* tetragonal V4MoMn (#123), (110)-oriented surface: r2SCAN γ_surf 2.5 J/m2
* rhombohedral Ho3VO6 (#148), (0001)-oriented surface: r2SCAN γ_surf 1.4 J/m2
* orthorhombic barium diiodide (#62), (011)-oriented surface: r2SCAN+rVV10 γ_surf 0.3 J/m2
* Y12Ni6In (Im-3), (411) surface: r2SCAN γ_surf 1.3 J/m2